| Formula | Space group | System | Functional | Remark | Result |
|---|---|---|---|---|---|
| Fe6SnSi | P4/mmm | - | AM05 | - | average DOS within approximately ±0.2 eV of the Fermi level 0.795 states/eV per atom; spin polarization around the Fermi energy -30.59 %; largest on-site spin moment 2.613 μB |
| LaAg2GeSi | I4mm | +1.2% biaxial strain in the (001) plane | DFT (r2SCAN) | - | average DOS within approximately ±0.2 eV of the Fermi level 0.260 states/eV per atom; energy difference ΔE with respect to the unstrained lattice 2.834 meV atom⁻¹; average in-plane stress (σ_xx + σ_yy)/2 (tensile > 0) 1.701 GPa |
| Y2Ga3Al3 | Pmmm | - | r²SCAN+SOC | - | average DOS within approximately ±0.2 eV of the Fermi level 0.364 states/eV per atom |
| B2 NiMn | Pm-3m | -0.8% uniaxial strain along [110] | rSCAN | - | total magnetic moment per atom 2.39 μB/atom |
| LaCeIr2Ga6 | Amm2 | +2% biaxial strain in the (001) plane | DFT (r2SCAN) | - | maximum first-shell La–neighbour separation r_max 3.409 Å; strain perpendicular to the (001) plane -2.320 % |
| NbAl2Mn3 | P4/mmm | - | DFT (r2SCAN) | - | average DOS within approximately ±0.2 eV of the Fermi level 0.538 states/eV per atom; spin polarization around the Fermi energy -18.86 %; largest on-site spin moment 3.598 μB |
| WRuIr2 | Amm2 | - | r²SCAN+SOC | - | average DOS within approximately ±0.2 eV of the Fermi level 0.392 states/eV per atom |
| Sc2S2Te | Immm | +4.5% biaxial strain in the (100) plane, other dimensions held | GW (G0W0 from HSE06) | - | calculated minimum direct band gap 2.823 eV |
| CoPt2Ni | P2/m | +2.4% biaxial strain in the (001) plane | HSE12 | - | calculated band gap 0.00 eV |
| Rb2CdF6 | Fm-3m | - | DFT (PBEsol) | without LO-TO splitting | highest optical phonon frequency at Γ 464 1/cm |
| Fe6Co2NiPd3 | C2/m | - | DFT (LDA) | - | total magnetic moment per atom 1.70 μB/atom |
| BaZn3Ga | I4mm | - | DFT (PBEsol) | - | resistivity–mean free path product in the basal plane 12.80 10⁻¹⁶ Ω m²; ρ × λ parallel to the c axis 15.81 10⁻¹⁶ Ω m²; Poisson's ratio (Voigt–Reuss–Hill average) 0.313; longitudinal acoustic velocity (polycrystalline average) 3.620 km/s; S-wave velocity of the polycrystalline material 1.889 km/s; Debye temperature Θ_D from the average sound velocity 227.5 K |
| MgHfZn | P4/nmm | - | hybrid DFT (HSE06) | - | mean atomic volume 19.6 Å³ per atom |
| Nb4Rh4Bi3Sb | P-43m | - | DFT (r2SCAN) | - | spin polarization around the Fermi energy 70.41 % |
| HfSnS3Se | Pm | on the lattice of TiSnS3Se | rVV10 | - | calculated band gap 0.00 eV |
| NbFe2 | I4/mmm | - | PBEsol+DMFT | - | largest screened d-shell local moment in the paramagnetic phase 1.398 μB; instantaneous d-shell moment (maximum over sites) 2.134 μB |
| LuScSe2BrCl | Pmm2 | - | DFT (LDA) | - | modulus of rigidity (Hill average) 17.07 GPa; isotropic Young's modulus in the Voigt–Reuss–Hill (VRH) scheme 43.24 GPa; Poisson's ratio (Voigt–Reuss–Hill average) 0.266 |
| AgSnF6 | P-1 | +1.5% biaxial strain in the (001) plane | PET-OMAD-S (machine-learned potential) | - | lowest zone-centre optic mode frequency (negative when imaginary) 73.19 1/cm |
| MnPb2 | I4/mcm | +1.5% shear strain between [110] and [001] | MACE-MPA-0 (machine-learned potential) | - | lowest zone-centre optic mode frequency (negative when imaginary) 41.06 1/cm |
| Cr2CSn | P63/mmc | - | rVV10 | - | total magnetic moment per atom 0.46 μB/atom |
| Li2HgSiTe4 | I-42m | - | DFT (PBEsol) | - | C33 35.17 GPa; C44 8.40 GPa; Poisson's ratio (Voigt–Reuss–Hill average) 0.347; longitudinal acoustic velocity (polycrystalline average) 2.852 km/s; S-wave velocity of the polycrystalline material 1.379 km/s; Debye temperature Θ_D from the average sound velocity 149.1 K |
| SnGe | F-43m | - | PET-OMat-S (machine-learned potential) | - | mean atomic volume 30.0 Å³ per atom |
| CsSnH | Ama2 | - | evGW@r²SCAN | - | calculated minimum direct band gap 1.813 eV |
| Ag2HgSnSTe3 | Cm | - | DFT (LDA) | without LO-TO splitting | highest optical phonon frequency at Γ 290 1/cm |